First-principles data

amorphous SiO2 with 1.4 free OH per nm², etch step (*O)3SiF + HF(g) + H2O(g) → (*O)2SiF2 + *OH + H2O(g) (HF breaking the Si-O back bond, with H2O as the proton's relay), at the Si that starts bonded to F at 1.58, O at 1.63, O at 1.63 and O at 1.65 Å, whose 1.65 Å bond breaks, 1.45 nm² cell by HSE06-D3(BJ)//r²SCAN+rVV10 (remark: not checked against measurements; one patch of a glass that a learned potential made; one site of one small amorphous model; other bonds change too; the surface is metastable, as it has a lower form) => E(separated products) − E(separated reactants) -2.00 eV, E(adsorbed products) − E(separated reactants) -2.48 eV, desorption energy E$_{des}$ of the volatile product 0.48 eV
splitting of CH$_2$C(CH$_2$)NCHCHN* into CH$_2$C(CH$_2$)N* and CHCHN* on the NiAl(100) surface with aluminum as the outermost layer by RPBE//rev-vdW-DF2 (remark: not checked against measurements) => reaction energy with each species adsorbed separately -1.61 eV
reaction Al(Me-amd)I2* → AlI2* + Me-amd* on Al/Cu-terminated η2-CuAl(001) (axes b < c < a), Me-amd: N,N'-dimethylacetamidinate by optB88-vdW//rev-vdW-DF2 (remark: this method puts whole depositions too far uphill) => reaction energy with each species adsorbed separately 0.34 eV
surface reaction CH$_3$OH_ads → CH$_3$O_ads + H_ads on Mo(110) with 10.7 × 10¹⁴ cm⁻² of preadsorbed O, cell cross-section 1.12 nm^2 by RPBE//rev-vdW-DF2 (remark: not checked against measurements; the layer rearranges into a lower form than its reference; the layer has a lower arrangement that the search missed) => reaction energy with each species adsorbed separately -1.03 eV
reaction H2* → 2 H* on Al-terminated γ-TiAl(110) precovered with 8.8 H per nm², cell cross-section 1.37 nm^2 by r²SCAN+rVV10//rev-vdW-DF2 (remark: not checked against measurements; the slab's lower magnetic state isn't used) => reaction energy with each species adsorbed separately -0.41 eV
H-terminated 4H-SiC(0001), reaction SiH4(g) + H* → SiH3* + H2(g) (exchange with a surface group; the molecule's Si atom gives one of its own H atoms to the leaving group, and takes the surface's) at a surface Si atom, periodic surface cell, 0.98 nm² by rev-vdW-DF2//r²SCAN+rVV10 (remark: not checked against measurements) => overall reaction energy at the best site found, separated reactants to separated products 0.11 eV
hydroxylated α-Al2O3(1-102), with 4.1 terminal OH and 4.1 bridging OH per nm², etch step *Al + *OH + HF(g) + HF(g) → *Al-F + HF(g) + H2O(g) (HF turning OH into H2O, with a second HF as the proton's relay), 1.22 nm² cell by HSE06-D3(BJ)//r²SCAN+rVV10 (remark: not checked against measurements) => E(separated products) − E(separated reactants) -0.52 eV, E(adsorbed products) − E(separated reactants) -3.25 eV, energy required to desorb both gaseous products 2.73 eV
RhO(cod)* → RhO* + cod* over the Rh(100) slab, cod: 1,5-cyclooctadiene by RPBE//rev-vdW-DF2 (remark: this method puts whole depositions too far uphill) => reaction energy with each species adsorbed separately 1.01 eV
amorphous Si$_3$N$_4$ slab bearing 4.3 NH$_2$ and 4.3 NH per square nanometer of surface, etch step (*N)SiF3 + H2O(g) → *NH + SiF3(OH)(g) (H2O breaking the last Si-N back bond; once the site has reacted with 2 HF), at the silicon atom originally bound to fluorine at 1.57, 1.58 and 1.59 Å and to nitrogen at 1.68 Å, with the 1.68 Å bond being cleaved, 1.16 nm² slab model by r²SCAN+rVV10 (remark: not checked against measurements; its edge-sharing tetrahedra may be unusually reactive; one patch of a glass that a learned potential made; one site of one small amorphous model; the reference surface relaxed to a lower form; the surface is metastable, as it has a lower form) => E(separated products) − E(separated reactants) -0.43 eV
reaction Al(CH3CH(CH2)CH3)(acac)* → Al(CH3CH(CH2)CH3)* + acac* on Al-terminated Ni2Al3(10-11), acac: acetylacetonate by RPBE//rev-vdW-DF2 (remark: this method puts whole depositions too far uphill) => reaction energy with each species adsorbed separately -0.10 eV
bond scission in CH$_3$OH* to give CH$_3$* and OH* on Ru(10$\bar{1}$5) with a pre-existing C$_2$H$_5$ adlayer of density 5.9 nm⁻², cell cross-section 1.35 nm^2 by rev-vdW-DF2 (remark: not checked against measurements; the layer rearranges into a higher form than its reference, and a lower one may exist; the layer rearranges into a lower form than its reference; the layer has a lower arrangement that the search missed; the search may have missed a lower arrangement of the layer) => reaction energy with each species adsorbed separately -0.32 eV
the reaction Mo(C6H6)* → Mo* + C6H6* on Si-terminated Mo5Si3(110) by r²SCAN+rVV10//rev-vdW-DF2 (remark: this method puts whole depositions too far uphill) => reaction energy with each species adsorbed separately 2.55 eV